Simulation summary

Q: What does MS-B86bl give for a La substitutional on Ca in hexagonal CaC6 (P63/mmc) (site fraction 1/8)?
A: The electronic density of states near the Fermi level (within about 0.4 eV) is 0.201 states/eV per atom.

Q: What does DFT-HSE06 give for tetragonal Sc4CSb2 (I4/mmm)?
A: The electronic density of states near the Fermi level (within about 0.4 eV) is 0.644 states/eV per atom.

Q: What does DFT-PBEsol give for Ni substituting for Fe in L12 Fe3Pt (Pm-3m) (1 in 24)?
A: The electronic density of states near the Fermi level (within about 0.4 eV) is 1.179 states/eV per atom, the spin polarization near the Fermi level is -27.95 % and the maximum local spin moment is 2.673 Bohr magnetons.

Q: What does DFT-r2SCAN give for a neutral Cu-on-As antisite (3-fold site) in trigonal Sr3Cu2Zn2As4 (P-3m1) (33 atoms/cell)?
A: The electronic density of states near the Fermi level (within about 0.4 eV) is 0.189 states/eV per atom.